First-principles data

We ran r²SCAN on LiZnSO4F (#15) and found that its lowest optical phonon frequency at Γ (imaginary shown as negative) is -104.1 1/cm.